DFT results

## Pca2_1 HfO2 (011) slab in vacuum (8 cation layers), polar axis ∥ c, biaxial strain ε = -1.5%, 1 × (OH⁻ on the +P face, H⁺ on the −P face) added per 36 Å² surface cell
r²SCAN+rVV10 results
remark: not checked against measurements
cation sublattice layer spacing L7–L8 (L1 at the positive face of the polarization P): 1.649 Å

## zinc-blende InP (F-43m), As on P's site, neutral, 1e20 defects/cm³
HSE06 (partly with r²SCAN force constants) + T-matrix and Boltzmann transport results
remark: the same calculation in r2SCAN missed its lab check
κ_lat at room temperature with boundary scattering (L = 20 nm): 4.79 W m⁻¹ K⁻¹
κ_lat at room temperature with boundary scattering (L = 100 nm): 12.5 W m⁻¹ K⁻¹
κ_lat at room temperature with boundary scattering (L = 1000 nm): 29.4 W m⁻¹ K⁻¹

## zinc-blende GaAs (F-43m), Co on Ga's site, charge -1, 3 unpaired electrons, no free-carrier scattering, 1e20 defects/cm³, 300 K, relaxation-time approximation
HSE06 (partly with r²SCAN force constants) + T-matrix and Boltzmann transport results
remark: the same calculation in r2SCAN missed its lab check on dopants that give free carriers; the defect's scattering is probably a little low; leaves out scattering by the defect's spin or reorientation; the change in the bonds probably reaches beyond the atoms calculated
frequency below which phonons carry 50% of the heat: 1.8 THz
phonon mean-free-path threshold below which 50% of heat conduction occurs: 180 nm

## tantalum disilicide (P6_422), (10-11) surface plane, outer planes as cut: Si/TaSi/Ta/TaSi at depths of 0.0/0.5/1.1/1.7 Å
optB88-vdW//rev-vdW-DF2 results
remark: not checked against measurements
surface energy per unit area (at mid-range chemical potentials): 2.11 J/m²